SiFI$_{2}$* → SiFI* + I* on the Si-terminated C54-TiSi$_{2}$(111) surface | optB88-vdW//rev-vdW-DF2 (remark: not checked against measurements) | reaction energy at infinite separation of the adsorbed species: -0.09 eV
CH$_{3}$C(CH$_{2}$)NH$_{2}$* → CH$_{2}$C(CH$_{2}$)NH$_{2}$* + H* on the Al-terminated θ-CuAl$_{2}$(001) surface | optB88-vdW//rev-vdW-DF2 (remark: not checked against measurements) | reaction energy at infinite separation of the adsorbed species: 0.60 eV
reaction Rh(cod)(Cp)* → Rh(cyclo[CH2CH2CHCHCH2CHCHCH])(Cp)* + H* on Rh(111), cod: 1,5-cyclooctadiene | r2SCAN+rVV10//rev-vdW-DF2 (remark: this method puts whole depositions too far uphill; a bond is so stretched that an adsorbate may be little more than its pieces; the slab's lower magnetic state isn't used) | reaction energy at infinite separation of the adsorbed species: -1.82 eV
the reaction Ru(CH2CHCHCH)* → Ru* + CH2CHCHCH* on Ru(10-11) | rev-vdW-DF2 (remark: this method puts whole depositions too far uphill) | reaction energy at infinite separation of the adsorbed species: -0.13 eV
reaction CH3C(CH2)CH2* → tmm* + H* on Si-terminated tetragonal WSi2(112), tmm: trimethylenemethane | r2SCAN+rVV10//rev-vdW-DF2 (remark: not checked against measurements) | reaction energy at infinite separation of the adsorbed species: -0.31 eV
the reaction Al(N(CH3)2)2F* → Al(N(CH3)2)2* + F* on Al/Ir-terminated IrAl(110) | r2SCAN+rVV10//rev-vdW-DF2 (remark: this method puts whole depositions too far uphill) | reaction energy at infinite separation of the adsorbed species: 0.93 eV
*CNH$_{2}$ → *CNH + *H over Mo(111) | RPBE//rev-vdW-DF2 (remark: not checked against measurements) | reaction energy at infinite separation of the adsorbed species: -0.31 eV
H-covered Ge(001)-2×1, strained by +1.5% in its plane, reaction H* + H* → H2(g) (recombinative desorption) at the two atoms of one dimer (Ge-H and Ge-H), 2.64 nm² cell | rev-vdW-DF2//r2SCAN+rVV10 (remark: not checked against measurements) | energy of reaction to the separated products: 0.97 eV | energy of reaction to the adsorbed products (desorption not included): 0.92 eV | product desorption energy: 0.05 eV
a-SiO$_{2}$ with a surface OH coverage of 4.1 per nm², reaction O-[C6H15Si]* + HfCp(NMe2)3 → O-Hf(C5H5)(NMe2)2* + [C6H15Si]NMe2 (HfCp(NMe2)3 = (cyclopentadienyl)tris(dimethylamido)hafnium) at a full inhibitor layer of butyl(dimethylamino)dimethylsilane (bound by SiMe2(nBu)(NMe2) + H* → SiC6H15* + C2H7N; 2.1 per nm²), A = 1.45 nm² per cell | r2SCAN+rVV10 (remark: not checked against measurements; a spectator ligand has slipped on or left its metal; one patch of a glass that a learned potential made; the slab has a lower form) | reaction energy before product desorption, relative to the separated reactants: 1.66 eV
clean mixed-dimer GaP(001)-(2×4) surface, reaction In(CH3)3(g) → In(CH3)2* + CH3* (dissociative adsorption; In(CH3)2 goes to the P atom and CH3 to the Ga atom) at the two atoms of one dimer (bare Ga and bare P), A = 2.36 nm² per surface cell | r2SCAN+rVV10 (remark: not checked against measurements) | reaction energy from separated reactants to product: -1.64 eV
the reaction SiI3CH2CHCH2* → SiI2CH2CHCH2* + I* on Si-terminated CoSi2(111) | r2SCAN+rVV10//rev-vdW-DF2 (remark: not checked against measurements) | reaction energy at infinite separation of the adsorbed species: -1.75 eV
TiN (100), bare, reaction [C4H9S]* + MoOCl4 → Cl* + [C4H9S]MoOCl3 at a full inhibitor layer of butanethiol (bound by BuSH → C4H9S* + ½ H2; 5.6 per nm²), A = 1.78 nm² per cell | rev-vdW-DF2//r2SCAN+rVV10 (remark: not checked against measurements; in the adsorbed product the ligand only bridges to the surface; other bonds change too; the reference layer relaxed to a lower form) | reaction energy before product desorption, relative to the separated reactants: 0.34 eV
bare copper(111), reaction [C2H5O]* + RuCp2 → C5H5* + [C2H5O]Ru(C5H5) (RuCp2 = bis(cyclopentadienyl)ruthenium) at a full inhibitor layer of ethanol (bound by EtOH → C2H5O* + ½ H2; 4.7 per nm²), less one molecule per cell,, A = 1.48 nm² per cell | r2SCAN+rVV10 (remark: not checked against measurements) | ΔE$_{rxn}$ (separated reactants → separated products): 2.06 eV
amorphous HfAl2O5, reaction Hf-O + HF → Hf-F + H-O of one molecule with one Hf-O bond, at one 2.01 Å bond picked for a low transition state, with the attacked Hf bonded to 6 O, and the leaving O to 2 Al and 1 Hf at angles of 107° and 136° to the bond | rev-vdW-DF2 on r2SCAN+rVV10 geometries (remark: the same calculation in r2SCAN+rVV10 missed its lab check on reaction energies; a learned potential made the glass; other bonds change too; the search is unsure in glasses with a metal; the molecule falls apart with no barrier; the attacked bond doesn't fully break) | E(product) − E(empty glass) − E(free molecule): 0.13 eV
bare (0001) surface of α-Al$_{2}$O$_{3}$, etch step *OH + *OH → *O + H2O(g) (H2O forming from OH and a neighbouring OH; once the site has reacted with 2 HF), surface area of 1.37 nm² per cell | HSE06-D3(BJ)//r2SCAN+rVV10 (remark: not checked against measurements; other bonds change too; the initial surface may have a lower form) | reaction energy to separated products at the most favorable site found: 2.20 eV
the reaction CH2NC* → CHNC* + H* on Ni(111) | optB88-vdW//rev-vdW-DF2 (remark: not checked against measurements) | reaction energy at infinite separation of the adsorbed species: 0.28 eV
the reaction IrF5* → IrF4* + F* on Ir(211) | RPBE//rev-vdW-DF2 (remark: this method puts whole depositions too far uphill) | reaction energy at infinite separation of the adsorbed species: -1.20 eV
elementary step CH$_{2}$* + * → CH* + H* on Mo$_{5}$Si$_{3}$(110) with Si termination | r2SCAN+rVV10//rev-vdW-DF2 (remark: not checked against measurements) | reaction energy at infinite separation of the adsorbed species: -0.19 eV
(2×1)-reconstructed Si(100) carrying one Cl on every dimer atom, etch step (*Si)2SiCl2 → the surface without it + SiCl2(g) (SiCl2 leaving; once the site has reacted with 1 HCl), surface area of 1.18 nm² per cell | HSE06-D3(BJ)//r2SCAN+rVV10 (remark: r2SCAN+rVV10 missed its lab check on desorption; includes the strain of a crowded layer) | E$_{rxn}$ to the isolated products: 3.13 eV | E$_{des}$ of the gaseous product: 0.79 eV
4H-SiC(0001) with each outermost Si atom capped by a single OH, reaction O-H* + Ru(EtCp)2 → O-Ru(EtCp)* + EtCpH (Ru(EtCp)2 = bis(ethylcyclopentadienyl)ruthenium), A = 0.98 nm² per cell | optB88-vdW//r2SCAN+rVV10 (remark: not checked against measurements; on the hexagonally stacked one of this polytype's two terraces) | ΔE$_{rxn}$ (separated reactants → separated products): 1.28 eV
reaction Co(iPr-dad)* → Co* + iPr-dad* on Al/Co-terminated CoAl(110), iPr-dad: 1,4-diisopropyl-1,4-diazabutadiene | r2SCAN+rVV10//rev-vdW-DF2 (remark: this method puts whole depositions too far uphill; the energy of spin polarization is rev-vdW-DF2's; the program warned about an electronic state; the slab's lower magnetic state isn't used) | reaction energy at infinite separation of the adsorbed species: -0.17 eV
bare tungsten(110), reaction [C4H12NSi]* + MoCp2H2 → H* + [C4H12NSi]MoH(C5H5)2* (MoCp2H2 = bis(cyclopentadienyl)dihydridomolybdenum) at a full inhibitor layer of bis(dimethylamino)dimethylsilane (bound by SiMe2(NMe2)2 → SiC4H12N* + C2H6N*; 1.3 per nm²), A = 1.48 nm² per cell | rev-vdW-DF2//r2SCAN+rVV10 (remark: not checked against measurements; other bonds change too) | reaction energy before product desorption, relative to the separated reactants: 0.14 eV
amorphous Si2N2O, reaction Si-O + NH3 → Si-NH2 + H-O of one molecule with one Si-O bond, at one 1.67 Å bond picked for a low product, with the attacked Si bonded to 2 O and 2 N, and the leaving O to 2 Si at an angle of 89° to the bond | r2SCAN on r2SCAN+rVV10 geometries (remark: the same calculation in r2SCAN+rVV10 missed its lab check on reaction energies; a learned potential made the glass; other bonds change too) | E(product) − E(empty glass) − E(free molecule): 0.27 eV
CH$_{3}$I(ads) → CH$_{3}$(ads) + I(ads) on ε-TaN(10$\bar{1}$1) (N termination) | optB88-vdW//rev-vdW-DF2 (remark: not checked against measurements) | reaction energy at infinite separation of the adsorbed species: -2.20 eV